Calculated properties

| compound | space group | case | functional | remark | formation energy [eV/atom] | measured |
|---|---|---|---|---|---|---|
| MgCdZn4S2Se4 | P1 | - | GGA-PBEsol | - | -0.78 | - |
| ordered Sc0.5In0.375Al0.125N | R3m | - | HSE | doubtful: it includes the strain energy of another functional's geometry | -1.08 | - |
| GeSe | R-3m | - | PET-OMAD-S (machine-learned potential) | doubtful: it includes the strain energy of another functional's geometry | -0.26 | GeSe (Pnma): formation enthalpy -50.3 kJ/mol, or -0.26066 eV/atom (298.15 K) |
| SnTe2 | P-3m1 | - | GGA-PBEsol | - | -0.14 | - |
| IrCuB | Fdd2 | - | GGA-PBEsol | - | -0.17 | - |
| Ag4Hg2Sn2Se3STe4 | Cm | - | PET-OMAD-S (machine-learned potential) | - | -0.14 | - |
| V3Rh5 | Amm2 | - | r²SCAN | - | -0.40 | - |
| Ni2Ru2Co4Si3Ge | Pm | - | HSE | doubtful | -0.42 | - |
| Ba2SnPb3Te6 | Cm | - | GGA-PBEsol | - | -0.80 | - |
| CaLaZnIn | F-43m | - | r2SCAN+SOC | doubtful: it includes the strain energy of another functional's geometry | -0.49 | - |
| RhNbSe2Te2 | Pm | free-standing 2D crystal, 1-layer slab | r2SCAN+D3(BJ) | - | -0.53 | - |
| GeSi5 | P21/m | - | r2SCAN+rVV10 | doubtful: it includes the strain energy of another functional's geometry | 0.01 | - |
| Sc4P3S | Cmmm | - | HSE | - | -1.85 | - |
| YZrAs | P4/nmm | - | r2SCAN-L | doubtful: it includes the strain energy of another functional's geometry | -1.05 | - |
| Mg4In4Sn | I4/mmm | - | r2SCAN+SOC | - | -0.07 | - |
| HfIn2 | I41/amd | - | MS-B86bl | doubtful: it includes the strain energy of another functional's geometry | -0.20 | - |
| Ba2SiO4 | P21/m | - | GGA-PBEsol | - | -3.01 | Ba2SiO4 (Pnma): formation enthalpy -2287.8 kJ/mol (298 K) |
| SrLa7 | Immm | - | r2SCAN+SOC | doubtful: it includes the strain energy of another functional's geometry | 0.04 | - |
| CaNi2Pd2Ga6 | Amm2 | - | OFR2 | - | -0.50 | - |
| LiScPdGe | F-43m | - | r2SCAN-L | doubtful: it includes the strain energy of another functional's geometry | -0.72 | - |
| Ta2NiSi2 | C2/m | - | GGA-PBEsol | - | -0.70 | - |
| Sc3Zn4Al2 | C2/m | - | GGA-PBEsol | - | -0.43 | - |
| InGa7P6As2 | Cm | - | r2SCAN+rVV10 | - | -0.46 | - |
| Y3IrNi2Al3 | P-62m | - | r²SCAN | - | -0.71 | - |